r²SCAN gives an In atom (neighbours O at 2.16, 2.16, 2.18, 2.19, 2.27 and 2.42 Å; nearest metal In at 3.22 Å; 6.21 Å from the defect) at an O vacancy holding one H (charge 0; as H on metal; the missing O was bonded to 2 In and 1 Ga; nearest metals Ga at 2.1 Å, In at 2.4 Å, In at 2.8 Å, In at 3.2 Å and In at 3.5 Å) in a-In–Ga–Zn–O with cation ratio In:Ga:Zn = 10:1:1 (remark: not checked against measurements; a learned potential made the glass; it may ionize in a larger cell; this method's Ga and In couplings were 30 to 70% too small in two measured radicals; the isotropic part lacks core polarization; this form is never the stable one in HSE06) an isotropic ¹¹⁵In hyperfine coupling of 114 MHz, a principal ¹¹⁵In hyperfine value (smallest in size) of 112 MHz, a principal ¹¹⁵In hyperfine value (middle in size) of 112 MHz and a principal ¹¹⁵In hyperfine value (largest in size) of 119 MHz. HSE06 on r2SCAN geometries gives an In atom (neighbours O at 2.06, 2.08 and 2.08 Å; nearest metal Zn at 3.07 Å; 1.89 Å from the defect) with the most spin in its sphere at an O vacancy with one H 3.6 Å away (charge 0; as H on metal; the missing O was bonded to 2 In and 2 Zn; the metals nearest to the vacant site are In at 1.9 Å, In at 2.2 Å, Zn at 2.3 Å, Zn at 2.5 Å and In at 3.5 Å) in a-In–Ga–Zn–O with cation ratio In:Ga:Zn = 1:1:4 (remark: not checked against measurements; a learned potential made the glass; it may ionize in a larger cell; this method's Ga and In couplings were 30 to 70% too small in two measured radicals; the isotropic part lacks core polarization; this form is never the stable one in HSE06) an isotropic ¹¹⁵In hyperfine coupling of 2503 MHz, a principal ¹¹⁵In hyperfine value (smallest in size) of 2415 MHz, a principal ¹¹⁵In hyperfine value (middle in size) of 2421 MHz and a principal ¹¹⁵In hyperfine value (largest in size) of 2672 MHz. r²SCAN gives an In atom (neighbours O at 2.09, 2.12, 2.13, 2.16 and 2.26 Å; H at 2.34 Å; nearest metal Ga at 3.02 Å; 2.34 Å from the defect) at an O vacancy holding one H (charge 0; as H on metal; the missing O was bonded to 2 In, 1 Ga and 1 Zn; nearest metals Ga at 1.8 Å, In at 2.0 Å, In at 2.5 Å, Zn at 2.6 Å and In at 3.2 Å) in amorphous InGaZnO4 of low density (5.53 g/cm³) (remark: not checked against measurements; a learned potential made the glass; this method's Ga and In couplings were 30 to 70% too small in two measured radicals; the isotropic part lacks core polarization; this form is never the stable one in HSE06) an isotropic ¹¹⁵In hyperfine coupling of 78.5 MHz, a principal ¹¹⁵In hyperfine value (smallest in size) of 73.8 MHz, a principal ¹¹⁵In hyperfine value (middle in size) of 74.0 MHz and a principal ¹¹⁵In hyperfine value (largest in size) of 87.6 MHz. LAK on r2SCAN geometries predicts that an In atom (neighbours O at 2.09, 2.12, 2.12, 2.20, 2.22 and 2.62 Å; nearest metal Ga at 2.93 Å; 3.94 Å from the defect) at an O vacancy with one H 3.3 Å away (charge 0; as H on metal; the missing O was bonded to 3 Ga; the metals nearest to the vacant site are Ga at 1.4 Å, Ga at 1.8 Å, Ga at 2.2 Å, Ga at 3.2 Å and Ga at 3.6 Å) in amorphous ternary oxide containing indium and gallium in a mole ratio of 1 to 5 (remark: not checked against measurements; a learned potential made the glass; the isotropic part lacks core polarization; this form is never the stable one in HSE06) has an isotropic ¹¹⁵In hyperfine coupling of 30.1 MHz, a principal ¹¹⁵In hyperfine value (smallest in size) of 29.9 MHz, a principal ¹¹⁵In hyperfine value (middle in size) of 30.0 MHz and a principal ¹¹⁵In hyperfine value (largest in size) of 30.6 MHz. r²SCAN gives an In atom (neighbours O at 2.15, 2.16, 2.16, 2.19 and 2.21 Å; nearest metal In at 3.25 Å; 4.23 Å from the defect) at an O vacancy holding one H (charge 0; as H on metal; the missing O was bonded to 2 In and 2 Zn; nearest metals Zn at 2.0 Å, In at 2.1 Å, In at 2.1 Å, Zn at 3.2 Å and Zn at 3.5 Å) in a-In–Ga–Zn–O with cation ratio In:Ga:Zn = 5:1:3 (remark: not checked against measurements; a learned potential made the glass; it may ionize in a larger cell; this method's Ga and In couplings were 30 to 70% too small in two measured radicals; the isotropic part lacks core polarization; this form is never the stable one in HSE06) an isotropic ¹¹⁵In hyperfine coupling of 57.7 MHz, a principal ¹¹⁵In hyperfine value (smallest in size) of 57.4 MHz, a principal ¹¹⁵In hyperfine value (middle in size) of 57.6 MHz and a principal ¹¹⁵In hyperfine value (largest in size) of 58.1 MHz. r²SCAN predicts that an In atom (neighbours O at 2.05, 2.08, 2.12 and 2.33 Å; nearest metal In at 3.26 Å; 2.1 Å from the defect) with the most spin in its sphere at an O vacancy with one H 3.3 Å away (charge 0; as H on metal; the missing O was bonded to 3 In; the metals nearest to the vacant site are In at 1.6 Å, In at 2.1 Å, In at 2.4 Å, In at 3.1 Å and In at 3.8 Å) in amorphous-phase In2O3 (remark: not checked against measurements; a learned potential made the glass; this method's Ga and In couplings were 30 to 70% too small in two measured radicals; the isotropic part lacks core polarization; this form is never the stable one in HSE06) has an isotropic ¹¹⁵In hyperfine coupling of 1600 MHz, a principal ¹¹⁵In hyperfine value (smallest in size) of 1539 MHz, a principal ¹¹⁵In hyperfine value (middle in size) of 1540 MHz and a principal ¹¹⁵In hyperfine value (largest in size) of 1723 MHz. r²SCAN gives an In atom (neighbours O at 2.16, 2.20, 2.21, 2.24, 2.32 and 2.34 Å; nearest metal Ga at 3.06 Å; 2.68 Å from the defect) at an O vacancy with one H 3.7 Å away (charge 0; as H on metal; the missing O was bonded to 1 In and 2 Ga; the metals nearest to the vacant site are In at 1.7 Å, Ga at 1.8 Å, In at 2.7 Å, Ga at 2.8 Å and Ga at 3.2 Å) in amorphous In-Ga-Zn oxide (In:Ga:Zn = 1:2:1) (remark: not checked against measurements; a learned potential made the glass; it may ionize in a larger cell; this method's Ga and In couplings were 30 to 70% too small in two measured radicals; the isotropic part lacks core polarization; this form is never the stable one in HSE06) an isotropic ¹¹⁵In hyperfine coupling of 167 MHz, a principal ¹¹⁵In hyperfine value (smallest in size) of 167 MHz, a principal ¹¹⁵In hyperfine value (middle in size) of 167 MHz and a principal ¹¹⁵In hyperfine value (largest in size) of 168 MHz. LAK on r2SCAN geometries gives an In atom (neighbours O at 2.06, 2.17, 2.25 and 2.25 Å; nearest metal Zn at 2.94 Å; 3.85 Å from the defect) with the most spin in its sphere at an O vacancy with one H 6.0 Å away (charge 0; as H on metal; the missing O was bonded to 1 In and 2 Ga; the metals nearest to the vacant site are In at 2.0 Å, Zn at 2.2 Å, Ga at 2.5 Å, Ga at 3.0 Å and In at 3.1 Å) in a-In–Ga–Zn–O with cation ratio In:Ga:Zn = 2:3:1 (remark: not checked against measurements; a learned potential made the glass; the isotropic part lacks core polarization; this form is never the stable one in HSE06) an isotropic ¹¹⁵In hyperfine coupling of 4414 MHz, a principal ¹¹⁵In hyperfine value (smallest in size) of 4316 MHz, a principal ¹¹⁵In hyperfine value (middle in size) of 4316 MHz and a principal ¹¹⁵In hyperfine value (largest in size) of 4609 MHz. r²SCAN gives an In atom (neighbours O at 2.04, 2.06, 2.06 and 2.11 Å; nearest metal Zn at 2.91 Å; 5.27 Å from the defect) at an O vacancy with one H 4.3 Å away (charge 0; as H on metal; the missing O was bonded to 2 In and 2 Zn; the metals nearest to the vacant site are Zn at 1.9 Å, In at 2.1 Å, Zn at 2.2 Å, Zn at 2.6 Å and Zn at 3.2 Å) in amorphous In-Ga-Zn oxide (In:Ga:Zn = 1:1:2) (remark: not checked against measurements; a learned potential made the glass; it may ionize in a larger cell; this method's Ga and In couplings were 30 to 70% too small in two measured radicals; the isotropic part lacks core polarization; this form is never the stable one in HSE06) an isotropic ¹¹⁵In hyperfine coupling of 93.7 MHz, a principal ¹¹⁵In hyperfine value (smallest in size) of 92.6 MHz, a principal ¹¹⁵In hyperfine value (middle in size) of 93.0 MHz and a principal ¹¹⁵In hyperfine value (largest in size) of 95.5 MHz. r²SCAN gives an In atom (neighbours O at 2.04, 2.09, 2.13, 2.14 and 2.18 Å; nearest metal Ga at 2.94 Å; 4.82 Å from the defect) at an O vacancy holding one H (charge 0; as H on metal; the missing O was bonded to 2 In and 1 Ga; nearest metals Ga at 2.0 Å, In at 2.0 Å, In at 2.1 Å, In at 3.7 Å and Ga at 3.7 Å) in amorphous ternary oxide containing indium and gallium in a mole ratio of 1 to 1 (remark: not checked against measurements; a learned potential made the glass; it may ionize in a larger cell; this method's Ga and In couplings were 30 to 70% too small in two measured radicals; the isotropic part lacks core polarization; this form is never the stable one in HSE06) an isotropic ¹¹⁵In hyperfine coupling of 117 MHz, a principal ¹¹⁵In hyperfine value (smallest in size) of 116 MHz, a principal ¹¹⁵In hyperfine value (middle in size) of 116 MHz and a principal ¹¹⁵In hyperfine value (largest in size) of 119 MHz. r²SCAN predicts that an In atom (neighbours O at 2.11, 2.13, 2.16, 2.23, 2.24 and 2.27 Å; nearest metal Ga at 3.03 Å; 5.25 Å from the defect) at an O vacancy (charge +1; the missing O was bonded to 2 Ga and 1 Zn; nearest metals Ga at 1.7 Å, Ga at 2.5 Å, Zn at 2.6 Å, Ga at 2.9 Å and Ga at 3.5 Å) in a-In–Ga–Zn–O with cation ratio In:Ga:Zn = 1:4:1 (remark: not checked against measurements; a learned potential made the glass; it may ionize in a larger cell; this method's Ga and In couplings were 30 to 70% too small in two measured radicals; the isotropic part lacks core polarization; this form is never the stable one in HSE06) has an isotropic ¹¹⁵In hyperfine coupling of 109 MHz, a principal ¹¹⁵In hyperfine value (smallest in size) of 107 MHz, a principal ¹¹⁵In hyperfine value (middle in size) of 107 MHz and a principal ¹¹⁵In hyperfine value (largest in size) of 112 MHz. LAK on r2SCAN geometries gives an In atom (neighbours O at 2.02, 2.15, 2.15, 2.23 and 2.37 Å; nearest metal Zn at 2.96 Å; 2.27 Å from the defect) at an O vacancy with one H 3.5 Å away (charge 0; as H on metal; the missing O was bonded to 1 In, 1 Ga and 2 Zn; the metals nearest to the vacant site are In at 1.7 Å, In at 2.2 Å, In at 2.3 Å, Zn at 2.9 Å and Ga at 3.4 Å) in a-In–Ga–Zn–O with cation ratio In:Ga:Zn = 4:2:3 (remark: not checked against measurements; a learned potential made the glass; the isotropic part lacks core polarization; this form is never the stable one in HSE06) an isotropic ¹¹⁵In hyperfine coupling of 469 MHz, a principal ¹¹⁵In hyperfine value (smallest in size) of 430 MHz, a principal ¹¹⁵In hyperfine value (middle in size) of 431 MHz and a principal ¹¹⁵In hyperfine value (largest in size) of 545 MHz. LAK on r2SCAN geometries gives an In atom (neighbours O at 2.03, 2.09, 2.10, 2.17 and 2.22 Å; nearest metal In at 3.14 Å; 2.25 Å from the defect) at an O vacancy with one H 2.9 Å away (charge 0; as H on metal; the missing O was bonded to 3 In and 1 Zn; the metals nearest to the vacant site are In at 2.1 Å, In at 2.2 Å, Zn at 2.3 Å, In at 2.3 Å and In at 3.6 Å) in amorphous In-Ga-Zn oxide (In:Ga:Zn = 4:1:1) (remark: not checked against measurements; a learned potential made the glass; it may ionize in a larger cell; the isotropic part lacks core polarization; this form is never the stable one in HSE06) an isotropic ¹¹⁵In hyperfine coupling of 227 MHz, a principal ¹¹⁵In hyperfine value (smallest in size) of 212 MHz, a principal ¹¹⁵In hyperfine value (middle in size) of 214 MHz and a principal ¹¹⁵In hyperfine value (largest in size) of 255 MHz. r²SCAN gives the metal with the most spin at an O vacancy (charge +1) in amorphous In-Ga-Zn oxide (In:Ga:Zn = 5:1:6) (remark: not checked against measurements; a learned potential made the glass; this method's Ga and In couplings were 30 to 70% too small in two measured radicals; the isotropic part lacks core polarization; such forms are almost never the stable ones; most sites may ionize in a larger cell; some sites aren't minima in HSE06; some sites have a separate and much higher structure than the next lower charge's) an isotropic ¹¹⁵In hyperfine coupling (mean over 11 sites where that is In) of 2663 MHz, an isotropic ¹¹⁵In hyperfine coupling (lowest of 11 sites where that is In) of 1313 MHz, an isotropic ¹¹⁵In hyperfine coupling (highest of 11 sites where that is In) of 4551 MHz, a scatter (1σ) of the isotropic ¹¹⁵In hyperfine coupling (over 11 sites where that is In) of 971 MHz and an isotropic ¹¹⁵In hyperfine coupling (mean over the 7 sites where it's bonded to 4 O) of 2183 MHz. r²SCAN gives an In atom (neighbours O at 2.05, 2.16, 2.22 and 2.44 Å; nearest metal In at 3.11 Å; 1.83 Å from the defect) with the most spin in its sphere at an O vacancy with one H 2.4 Å away (charge 0; as H on metal; the missing O was bonded to 1 In and 2 Ga; the metals nearest to the vacant site are In at 1.8 Å, In at 2.4 Å, Ga at 2.6 Å, Zn at 3.0 Å and Ga at 3.5 Å) in a-In–Ga–Zn–O with cation ratio In:Ga:Zn = 2:1:1 (remark: not checked against measurements; a learned potential made the glass; this method's Ga and In couplings were 30 to 70% too small in two measured radicals; the isotropic part lacks core polarization; this form is never the stable one in HSE06) an isotropic ¹¹⁵In hyperfine coupling of 5601 MHz, a principal ¹¹⁵In hyperfine value (smallest in size) of 5494 MHz, a principal ¹¹⁵In hyperfine value (middle in size) of 5504 MHz and a principal ¹¹⁵In hyperfine value (largest in size) of 5803 MHz. LAK on r2SCAN geometries gives an In atom (neighbours O at 2.10, 2.14 and 2.17 Å; nearest metal Ga at 2.96 Å; 1.73 Å from the defect) with the most spin in its sphere at an O vacancy holding one H (charge 0; as H on metal; the missing O was bonded to 2 In and 1 Ga; nearest metals Ga at 1.6 Å, In at 1.7 Å, Ga at 3.3 Å, In at 3.4 Å and Zn at 3.5 Å) in a-In–Ga–Zn–O with cation ratio In:Ga:Zn = 2:1:2 (remark: not checked against measurements; a learned potential made the glass; it may ionize in a larger cell; the isotropic part lacks core polarization; this form is never the stable one in HSE06) an isotropic ¹¹⁵In hyperfine coupling of 6585 MHz, a principal ¹¹⁵In hyperfine value (smallest in size) of 6483 MHz, a principal ¹¹⁵In hyperfine value (middle in size) of 6486 MHz and a principal ¹¹⁵In hyperfine value (largest in size) of 6788 MHz. LAK on r2SCAN geometries gives an In atom (neighbours O at 2.11, 2.12, 2.15 and 2.16 Å; nearest metal Zn at 3.27 Å; 2.12 Å from the defect) with the most spin in its sphere at an O vacancy holding one H (charge 0; as H on metal; the missing O was bonded to 3 In; nearest metals In at 2.0 Å, In at 2.1 Å, In at 2.1 Å, Ga at 3.5 Å and In at 3.8 Å) in amorphous In-Ga-Zn oxide (In:Ga:Zn = 3:1:1) (remark: not checked against measurements; a learned potential made the glass; it may ionize in a larger cell; the isotropic part lacks core polarization; this form is never the stable one in HSE06) an isotropic ¹¹⁵In hyperfine coupling of 4924 MHz, a principal ¹¹⁵In hyperfine value (smallest in size) of 4841 MHz, a principal ¹¹⁵In hyperfine value (middle in size) of 4852 MHz and a principal ¹¹⁵In hyperfine value (largest in size) of 5078 MHz.